Calculated properties

Within PBEsol+DMFT, TiFe4Zn (#216) ((110) biaxial strain, ε∥ = +1.6%, ε⊥ = 0) is found to have a largest lasting moment of a d shell in the paramagnet of 1.016 μB, a largest instantaneous moment of a d shell of 2.003 μB and a mass enhancement of the quasiparticles of 2.465.